When the (101) surface of xenotime YPO4 [I41/amd] (ending in Y over 2 O, from the bulk band edges) is calculated with HSE06, the electron affinity χ is -1.52 eV.
When the (10-1) surface of Y2Bi2O7 [P21] (ending in O over Bi, from the bulk band edges) is calculated with r²SCAN, the electron affinity χ is 3.64 eV.
We ran HSE06 on sodalite-type Mg4P6N12S(211) surface (a half-occupied layer of N termination above 2 P, from the bulk band edges) and found that its electron affinity χ is 1.57 eV.
When PbZrO3(010) surface [No. 8] (Pb2O2 termination above O, from the bulk band edges) is calculated with r²SCAN, the electron affinity χ is 2.31 eV.
We ran HSE06 on Ag3Ga2AlSe6(105) surface [No. 82] (GaSe termination above Se, GaSe, Ag, Se, Ag and GaSe, from the bulk band edges) and found that its electron affinity χ is 4.45 eV.
We ran r²SCAN on Cu2In2SeS3(110) surface [No. 5] (Cu termination above S, from the bulk band edges) and found that its electron affinity χ is 4.85 eV.
We ran r2SCAN+rVV10 on Rb2PtS2(011) surface [No. 71] (Rb termination above S, from the bulk band edges) and found that its electron affinity χ is 1.25 eV.
When CaV2O6(010) surface [No. 12] (CaV2O6 termination above CaV2O6, from the bulk band edges) is calculated with HSE06, the electron affinity χ is 3.89 eV.